DFT results

In the lab, AlP (F-43m) shows a bulk modulus of 95 GPa. With WC, we obtain for wurtzite aluminum phosphide (space group P6_3mc) a bulk modulus of 87 GPa. In experiments on BaSe (Fm-3m), the bulk modulus is 36 GPa (rock-salt). Calculations on NaCl-type barium selenide with r²SCAN yield a bulk modulus of 38 GPa. Measurements on Fe (Im-3m) find a bulk modulus of 170 GPa (isothermal). Calculations on iron (space group Fm-3m) with RPBE (remark: doubtful) yield a bulk modulus of 267 GPa. With PET-OMat-S (machine-learned potential), we obtain for Co2AgCu (space group P2/m) a bulk modulus of 146 GPa. Calculations on C2Ge5Si5 (space group P3m1) with PET-OMat-S (machine-learned potential) yield a bulk modulus of 79 GPa. Experimentally, Pd (fcc, Fm-3m) has a bulk modulus of 180 GPa. With PBEsol, we obtain for dhcp palladium a bulk modulus of 204 GPa. With PET-OMat-S (machine-learned potential), we obtain for GeTiO4 (space group F-43m) a bulk modulus of 98 GPa. In experiments on Sr (fcc, Fm-3m), the bulk modulus is 11.6 GPa. Calculations on strontium (space group C2/m) with PET-OMAD-S (machine-learned potential) yield a bulk modulus of 12 GPa.